## reaction HfCpCl3* → HfCl3* + (Cp)* on Si-terminated HfSi(210) (axes b < c < a)
r²SCAN+rVV10//rev-vdW-DF2 results
remark: this method puts whole depositions too far uphill
ΔrE for separately adsorbed species: -0.01 eV

## SiH2I2* → SiH2I* + I* on Ni/Si-terminated NiSi(111) with 8.6 preadsorbed CO per nm², 1.16 nm² cell
optB88-vdW//rev-vdW-DF2 results
remark: not checked against measurements; the surface itself rearranges; it may split as it lands; the layer rearranges into a higher form than its reference, and a lower one may exist
ΔrE for separately adsorbed species: -0.34 eV

## amorphous Si2N2O surface bearing 1.7 NH2 groups, 3.4 OH groups and 3.4 NH groups per square nanometer, etch step (*N)(*O)2Si(NH2) + HCl(g) → (*O)2SiCl(NH2) + *NH (HCl breaking the Si-N back bond), at the Si that starts bonded to O at 1.63, O at 1.64, N at 1.71 and N at 1.72 Å, whose 1.72 Å bond breaks, 1.18 nm² cell
r²SCAN+rVV10 results
remark: not checked against measurements; its edge-sharing tetrahedra may be unusually reactive; one patch of a glass that a learned potential made; one site of one small amorphous model; the surface is metastable, as it has a lower form
E_rxn (product minus isolated reactants): 0.10 eV

## the reaction HfHCp(NH)Cl* → HfCp(NH)Cl* + H* on Hf/N-terminated HfN(100)
r²SCAN+rVV10//rev-vdW-DF2 results
remark: this method puts whole depositions too far uphill
ΔrE for separately adsorbed species: 0.45 eV

## Ge(111) surface with each topmost Ge atom bonded to one H atom, etch step (*Ge)SiBr3 → *GeBr + SiBr2(g) (SiBr2 leaving), 1.25 nm² cell
r²SCAN+rVV10 results
remark: this method missed its lab check on desorption
net energy change of the reaction ending in isolated products: 2.04 eV
desorption energy E_des of the volatile product: 0.52 eV

## reaction Al(CH3CH(CH2)CH3)3* + CuCl* → Al(CH3CH(CH2)CH3)3Cl* + Cu* on Al/Cu-terminated θ-CuAl2(101)
rev-vdW-DF2 results
remark: this method puts whole depositions too far uphill
ΔrE for separately adsorbed species: 0.05 eV

## otherwise bare Si(001)-(2×1) strained −1.5% in plane, reaction SiH2Cl* → SiHCl* + H* (decomposition of an adsorbed fragment; the group's H moves to a surface Si atom that is three or more bonds from its site, and its Si atom bonds to a surface Si atom that is two bonds from its site) at the two atoms of one dimer (Si-SiH2Cl and Si-Cl), 2.29 nm² cell
r²SCAN+rVV10 results
remark: not checked against measurements; a bare dimer is flat rather than buckled in some state; the reference surface relaxed to a lower form
reaction energy: -0.52 eV
ΔE_rxn, product at the best site found: -0.93 eV

## CH2C* → CHC* + H* on C-precovered, Al-terminated Al3Ti(110) (10.7 C/nm²), 1.4 nm² cell
r²SCAN+rVV10//rev-vdW-DF2 results
remark: not checked against measurements; the surface itself rearranges; the layer rearranges into a lower form than its reference; the layer rearranges into a higher form than its reference, and a lower one may exist; the layer has a lower arrangement that the search missed; may include a further rebuilding of the surface
ΔrE for separately adsorbed species: -0.32 eV

## CH3OH* → CH2OH* + H* on Rh(211) precovered with 2.8 CH2CHCH2/nm², 1.07 nm² cell
rev-vdW-DF2 results
remark: not checked against measurements
ΔrE for separately adsorbed species: -0.04 eV

## dissociation step Mo(NH3)(CO)4(ad) → Mo(CO)4(ad) + NH3(ad) on β-Mo2N(001) with mixed Mo/N termination
optB88-vdW//rev-vdW-DF2 results
remark: this method puts whole depositions too far uphill; a bond is so stretched that an adsorbate may be little more than its pieces; a ligand is bound by another atom than usual; the program warned about an electronic state
ΔrE for separately adsorbed species: 0.13 eV

## hydrogenated amorphous SiC with 42 atomic percent hydrogen (simulated as Si40C44H60), reaction Si-H + CH3OH → Si-OCH3 + H2 of one molecule with one Si-H bond, at one 1.5 Å bond picked for a low transition state and for a low product, with the attacked Si bonded to 1 H and 3 C, and the leaving H to 1 Si
rev-vdW-DF2 on r²SCAN+rVV10 geometries results
remark: the same calculation in r2SCAN+rVV10 missed its lab check on reaction energies; the glass is a bond-switching model
ΔEr (free gas + empty glass → reacted glass + free gaseous byproduct, < 0 if favorable): -0.99 eV

## transfer of one hydrogen atom from HCN* to the surface, leaving CN*, on Al/Co-terminated CoAl(110) at an initial coverage of 14.3 Al* per nm², 0.91 nm² cell
r²SCAN+rVV10//rev-vdW-DF2 results
remark: not checked against measurements; the slab's lower magnetic state isn't used
ΔrE for separately adsorbed species: -0.09 eV

## a-SiO2 with a low mass density, reaction Si-O + HCl → Si-Cl + H-O of one molecule with one Si-O bond, mean over 3 typical bonds
r²SCAN+rVV10 results
remark: this method missed its lab check on reaction energies; the glass is a bond-switching model
ΔEr with respect to the isolated gas molecule and the empty glass host (exothermic if < 0): 0.94 eV

## elementary step CH3C(CH)NH2* → CH3C(C)NH2* + H* at the Co/Si-terminated (110) surface of CoSi2
optB88-vdW//rev-vdW-DF2 results
remark: not checked against measurements
ΔrE for separately adsorbed species: 0.50 eV

## elementary step RuHF4* → RuF4* + H* at the Al/Ru-terminated (110) surface of RuAl
r²SCAN+rVV10//rev-vdW-DF2 results
remark: this method puts whole depositions too far uphill; the energy of spin polarization is rev-vdW-DF2's; the slab's lower magnetic state isn't used
ΔrE for separately adsorbed species: -0.76 eV

## otherwise clean germanium(001)-2×1 with one phosphorus atom bonded to the first atom as its dimer partner, reaction Cl* + H* → HCl(g) (recombinative desorption) at neighbouring atoms of two dimers in one row (Ge-Cl and Ge-H), 2.56 nm² cell
RPBE//r²SCAN+rVV10 results
remark: not checked against measurements
ΔE to the non-interacting products (reaction energy): 1.49 eV
E_rxn, adsorbed final state, no desorption: 1.46 eV
desorption energy of the gas-phase product: 0.03 eV